Computed values

[rev-vdW-DF2//r²SCAN+rVV10] hydroxylated wurtzite ZnO(0001), with 5.6 bridging OH per nm², etch step *Zn + *OH + HBr(g) → *Zn-Br + H2O(g) (HBr turning OH into H2O), 1.08 nm² slab model (remark: not checked against measurements; a better way to the gas may need less; the polar slab has an unscreened field): desorption energy of the gaseous product = 1.04 eV
[r²SCAN] tetragonal SnO, hydrogen-yttrium pair (H_i–Y_Sn), q = 0, C_4v: bond length H-Y (at the defect) = 2.061 Å, net spin moment = 0 μB
[ωB97M-V//ωB97X-D3(BJ)] gas-phase dissociative ionization e⁻ + Zr(CH2SiMe3)Cl3 → ZrCl3 + CH2SiMe3⁺ (rearranged) + 2 e⁻ (remark: not checked against measurements): thermochemical threshold energy at 0 K = 9.51 eV
[binary-encounter-Bethe (BEB) theory on Hartree-Fock orbitals with an ωB97M-V threshold] gaseous Ru(EtCp), name: (ethylcyclopentadienyl)ruthenium (remark: not checked against measurements; Hartree-Fock's electronic state may differ from DFT's): total electron-impact ionization cross section at 50 eV = 22.2 Å², total electron-impact ionization cross section at 70 eV = 23.3 Å², total electron-impact ionization cross section at 100 eV = 22.5 Å², total electron-impact ionization cross section at 200 eV = 17.9 Å², total electron-impact ionization cross section at 500 eV = 10.5 Å², total electron-impact ionization cross section at 1000 eV = 6.37 Å²
[HSE06] CaF2 (Fm-3m), In on Ca's site: distance from the In atom to its nearest neighbour, F (charge +1) = 2.20 Å, displacement of the In atom from the lattice site (charge +1) = 0.00 Å, distance from the In atom to its nearest neighbour, F (charge -1) = 2.62 Å, displacement of the In atom from the lattice site (charge -1) = 0.00 Å, distance from the In atom to its nearest neighbour, F (charge -3) = 2.55 Å, displacement of the In atom from the lattice site (charge -3) = 0.64 Å
[r²SCAN] amorphous In-Ga-Zn-O (In:Ga:Zn = 1:4:1), Zn atom (bonded to 4 O and 1 H; to 4 O without the defect; 1.77 Å from the defect) at an O vacancy holding two H (charge 0; as two H on metals; the missing O was bonded to 3 Ga; nearest metals Ga at 1.8 Å, Ga at 2.0 Å, Ga at 2.4 Å, Ga at 2.8 Å and Zn at 3.2 Å) (remark: such values missed their lab check; a learned potential made the glass): quadrupole coupling C_Q of ⁶⁷Zn = 14.9 MHz, field-gradient asymmetry η = 0.57
[r²SCAN] InGaZnO4 in the amorphous phase, O atom (bonded to 1 In, 1 Ga and 2 Zn; 2.52 Å from the defect) at an O vacancy (charge 0; the missing O was bonded to 3 In and 1 Zn; nearest metals In at 1.3 Å, In at 2.1 Å, Zn at 2.2 Å, In at 2.9 Å and Ga at 3.0 Å) (remark: not checked against measurements; a learned potential made the glass; with the core hole its sign may differ): initial-state O 1s binding-energy shift (relative to its element's mean in the defect-free film) = 0.57 eV, initial-state O 1s binding-energy shift (relative to the same atom without the defect) = 0.48 eV
[transition-state theory on optB88-vdW//r²SCAN+rVV10] clean Cu(111) surface, MoCl5 adsorbed on a full inhibitor layer of pyridine (bound by pyridine → C5H4N* + ½ H2; 4.7 per nm²), slab cell with a surface area of 1.48 nm² (remark: not checked against measurements; each molecule is taken to wait as the bound ion; the adsorbed precursor is ionized, so this holds only at about one per cell; with estimated vibrations): Arrhenius activation energy of molecular desorption (400 °C) = 2.14 eV, log10 of the rate constant of molecular desorption in s⁻¹ (250 °C) = -3.8, log10 of the rate constant of molecular desorption in s⁻¹ (400 °C) = 0.9, log10 of the rate constant of molecular desorption in s⁻¹ (550 °C) = 3.8